Calculated properties

* low-density amorphous InGaZnO4 (4.75 g/cm³), In atom (neighbours O at 2.02, 2.05, 2.09, 2.19 and 2.28 Å; nearest metal Ga at 2.93 Å; 3.17 Å from the defect) at interstitial H (charge +1; as a hydroxyl; nearest metals Zn at 2.4 Å, In at 2.5 Å, Zn at 2.8 Å, Zn at 2.9 Å and Ga at 3.2 Å): r²SCAN ΔSCF (remark: not checked against measurements; a learned potential made the glass; includes a lasting rearrangement of the glass; without the cell's charged background, about 0.2 eV higher per unit of positive charge) XPS chemical shift ΔE_b of the In 3d level relative to its mean in the defect-free film 0.04 eV